In-site-doped InSb (F-43m) with 9.0×10²⁰ C atoms per cm³ (6.25% of that sublattice), periodic supercell, dopant charge state q = 0, undoped r2SCAN+rVV10 cell parameters, site point group -43m; DFT (r2SCAN) (remark: not checked against measurements); mean radius R1 of the first coordination shell of C 2.350 Å; off-site displacement of the carbon atom 0.00 Å; average first-nearest-neighbor (1NN) distance at the host site prior to substitution 2.824 Å
cubic BN (F-43m) containing 1.3×10²¹ cm⁻³ substitutional C on N sites (1.56% site fraction), regular array of uncharged dopant atoms, r2SCAN-optimized cell of the undoped host, site point group 3m; DFT (r2SCAN) (remark: not checked against measurements; another form is close in energy, and other methods may prefer it); mean radius R1 of the first coordination shell of C 1.597 Å; length of the shortest bond to carbon 1.557 Å; max. C NN distance 1.717 Å; off-site displacement of the carbon atom 0.08 Å; total magnetic moment per dopant 1 μB; average first-nearest-neighbor (1NN) distance at the host site prior to substitution 1.563 Å